theta-aluminum(III) oxide (C2/m, monoclinic), substitutional hafnium on the aluminum site (HfAl), most stable geometry for each charge state | HSE (remark: the supercell may bias an open shell's anisotropy; not checked against measurements) | Fermi level above EV at which the stable charge state changes between 0 and -1, for a hydrostatic volume change of -1.5%: 5.848 eV | Fermi level above EV at which the stable charge state changes between 0 and -1, for a hydrostatic volume change of +1.5%: 5.810 eV | ε(0/-1) − E_VBM at -2% biaxial (001) strain: 5.818 eV | ε(0/-1) − E_VBM at +2% biaxial (001) strain: 5.829 eV | (0/-1) charge transition level above the VBM at -1% strain under uniaxial stress along [100]: 5.862 eV | (0/-1) charge transition level above the VBM at +1% strain under uniaxial stress along [100]: 5.801 eV
pair of neutral Re and Pt atoms in vacuum, lowest-lying state found, central collision (b = 0), energy in the centre-of-mass frame | scalar-relativistic LDA (remark: not checked against measurements) | distance of closest approach r0 at E = 300 eV: 1.000 Å | distance of closest approach r0 at E = 1000 eV: 0.771 Å | distance of closest approach r0 at E = 3000 eV: 0.585 Å
second transition state in the aqueous cleavage of the Si-H bond of SiH2(GeH3)-H (a cluster model of SiGe) by HF2⁻, 3 further explicit waters, etchant at 1 mol/L, associative path; at this point: Si-H breaks and H transfer | ωB97M-V/SMD//B3LYP-D4 | bond order (Wiberg) of the Si–H linkage to the departing fragment: 0.38 | partial charge on the central Si from IAO population analysis: 0.77 e | leaving-hydrogen IAO charge: -0.27 e
aqueous conversion of [Sn(NO3)(OH)3(H2O)2] (octahedral, singlet, ligand bound by 1 O) to [Sn(NO3)(OH)3(H2O)] (trigonal bipyramidal, singlet, ligand bound by 1 O), balanced by liquid water; ligand, in any protonation state: nitrate | ωB97M-V/SMD//B3LYP-D4 with no outer waters (remark: not checked against measurements) | standard-state Gibbs free energy change (25 °C): 10.8 kJ mol⁻¹
amorphous SiO2 with 4.1 OH per nm², reaction [C2H3O2]* + Mo(NtBu)2(NMe2)2 → NMe2* + [C2H3O2]Mo(NtBu)2(NMe2) (Mo(NtBu)2(NMe2)2 = bis(tert-butylimido)bis(dimethylamido)molybdenum) at a full inhibitor layer of acetic acid (bound by AcOH + OH* → C2H3O2* + H2O; 3.4 per nm²), less one molecule per cell,, 1.45 nm² cell, gas at 10 Pa | transition-state theory on r2SCAN+rVV10 (remark: not checked against measurements; an unconfirmed saddle; one patch of a glass that a learned potential made; the separated products may be too high; the slab has a lower form; with estimated vibrations) | lg(r_net / s⁻¹) per site, competing pathways excluded, T = 150 °C: -4.0 | lg(r_net / s⁻¹) per site, competing pathways excluded, T = 250 °C: -3.9 | lg(r_net / s⁻¹) per site, competing pathways excluded, T = 350 °C: -3.8
rutile cell of 8 TiO2 formula units with 1 Ti replaced with Mg and 1 O atom removed, (110) film commensurately strained to a SnO2 substrate, minimum-energy configuration among those examined, P1, ideal rutile axes ordered a ≤ b | DFT-LDA (remark: the same calculation in PBEsol on the r2SCAN+rVV10 structure missed its lab check; for one orientation of the dopants) | ε∞ along a: 5.64 | ε∞ (E ∥ b): 5.78 | high-frequency dielectric constant along c: 6.16
lithium rhodium hydride (Li4RhH4) (I4/m, tetragonal), r2SCAN lattice parameters and atomic positions | PBEsol + Boltzmann transport with a constant mean free path (remark: not checked against measurements) | transverse orbital magnetoresistance Δρ/ρ at Bλ = 100 T nm (averaged over three axes): 0.28 % | transverse orbital magnetoresistance Δρ/ρ at Bλ = 1000 T nm (averaged over three axes): 12 % | longitudinal orbital MR (three-axis average, field × mean free path = 100 T nm): 0.17 % | longitudinal orbital MR (three-axis average, field × mean free path = 1000 T nm): 6.7 %
the gas-phase dissociative ionization e⁻ + Al(SiMe3)Cl2 → Al(SiMe3)Cl + Cl⁺ + 2 e⁻ | r2SCAN-D4//ωB97X-D3(BJ) (remark: not checked against measurements) | thermochemical onset at 0 K: 17.97 eV